compound	system	method	remark	result
interstitial H in amorphous In-Ga-Zn oxide (In:Ga:Zn = 3:1:1)	mean over O sites bonded to 2 In + 1 Zn	r2SCAN	a learned potential made the glass; not checked against measurements	energy relative to the average O site, charge +1 -0.36 eV
interstitial H in amorphous InGaZnO4 of low density (5.53 g/cm³)	mean over O sites bonded to 3 Ga	r2SCAN	a learned potential made the glass; not checked against measurements	energy relative to the average O site, charge +1 0.14 eV
amorphous indium gallium zinc oxide (In:Ga:Zn = 1:4:1 in atomic ratio) with interstitial hydrogen	O-Ga2Zn2 sites, averaged	r2SCAN	a learned potential made the glass; not checked against measurements	energy relative to the average O site, charge +1 0.10 eV
oxygen vacancy in amorphous In–Ga–Zn–O (In:Ga:Zn = 4:2:3)	O-site average, CN(O–In) = 4	r2SCAN	a learned potential made the glass; not checked against measurements	energy relative to the average O site, charge +2 0.07 eV
oxygen vacancy in amorphous In–Ga–Zn–O (In:Ga:Zn = 1:1:4)	O-In2Zn2 sites, averaged	r2SCAN	a learned potential made the glass; not checked against measurements	energy relative to the average O site, charge +2 -0.07 eV
amorphous indium gallium zinc oxide (In:Ga:Zn = 5:1:3 in atomic ratio) with interstitial hydrogen	O-In3Ga1 sites, averaged	r2SCAN	a learned potential made the glass; not checked against measurements	energy relative to the average O site, charge +1 0.22 eV
oxygen vacancy in amorphous In–Zn–O (In:Zn = 1:2)	O-site average, CN(O–In) = 4	r2SCAN	a learned potential made the glass; not checked against measurements	energy relative to the average O site, charge +2 0.12 eV
amorphous indium gallium zinc oxide (In:Ga:Zn = 3:1:2 in atomic ratio) with interstitial hydrogen	O-In1Zn3 sites, averaged	r2SCAN	a learned potential made the glass; not checked against measurements	energy relative to the average O site, charge +1 -0.24 eV